We ran DFT (r2SCAN) on In4ScTi2 in I4/mmm and found that its DOS at E_F is 0.56 per eV per atom.